Simulation summary

Formula & Symmetry & Functional & Clamped-ion permittivity ε$_{∞}$ used for AMSET transport calculations \\
\hline
monoclinic SrW$_{2}$O$_{6}$ & C2/m, monoclinic & perturbation theory (r²SCAN) & 4.7 \\
monoclinic Au$_{2}$TeS & Cm, monoclinic & perturbation theory (r²SCAN) & 12.3 \\